Calculated properties

Within r²SCAN, MoTi<sub>2</sub> [No. 62] is found to have a colour CIELAB (L*) of 81, a colour CIELAB (a*) of 1, a colour CIELAB (b*) of 1 and a colour CIELAB (C*) of 1.
Within r2SCAN+rVV10, Bi<sub>2</sub>MgSr<sub>2</sub> [No. 36] is found to have a bulk modulus of 31 GPa.
perovskite sodium antimonate [No. 62] was studied in r²SCAN, where its mean Bader basin volume (Na) equals 7.5 Å³, its mean Bader basin volume (Sb) equals 8.7 Å³ and its mean Bader basin volume (O) equals 13.4 Å³.
Pt<sub>5</sub>IrTi<sub>2</sub> [No. 55] was studied in r²SCAN, where its mean Bader charge (Ti) equals 1.69 e, its mean Bader charge (Ir) equals -0.48 e and its mean Bader charge (Pt) equals -0.58 e.
AlNi<sub>2</sub>MgY<sub>8</sub> [No. 44] was studied in r²SCAN, where its mean Bader charge (Y) equals 1.00 e, its mean Bader charge (Mg) equals -0.49 e, its mean Bader charge (Ni) equals -2.49 e and its mean Bader charge (Al) equals -2.31 e.
Within HSE06, SrCsP [No. 129] is found to have a calculated band gap of 1.97 eV.
Within r²SCAN, ZnMn<sub>8</sub>Nb<sub>3</sub> [No. 8] is found to have a mean Bader charge (Nb) of 0.68 e, a mean Bader charge (Mn) of -0.24 e and a mean Bader charge (Zn) of -0.10 e.
AlTl<sub>4</sub>F<sub>7</sub> [No. 12] was studied in r2SCAN+rVV10, where its hole mass (at 7° from [10−1]) equals 2.0 m_e, its hole mass (along b) equals 2.2 m_e and its hole mass (at 3° from [101]) equals 7.8 m_e.
SnRh<sub>5</sub>Sc<sub>6</sub> [No. 71] was studied in r²SCAN, where its mean Bader charge (Sc) equals 1.56 e, its mean Bader charge (Rh) equals -1.66 e and its mean Bader charge (Sn) equals -1.07 e.
Within r²SCAN, Ga<sub>4</sub>Zn<sub>2</sub>Mg<sub>3</sub> [No. 12] is found to have a nearest neighbours (Zn–Ga) of 2.48 Å, a nearest neighbours (Mg–Ga) of 2.85 Å and a nearest neighbours (Mg–Zn) of 2.89 Å.
Rh<sub>5</sub>WMg<sub>4</sub> [No. 123] was studied in r²SCAN, where its mean Bader charge (Mg) equals 1.58 e, its mean Bader charge (W) equals 0.84 e and its mean Bader charge (Rh) equals -1.44 e.
Re<sub>6</sub>Rb<sub>4</sub>S<sub>13</sub> [No. 15] was studied in r2SCAN+rVV10, where its mean Bader charge (Rb) equals 0.84 e, its mean Bader charge (Re) equals 0.99 e and its mean Bader charge (S) equals -0.71 e.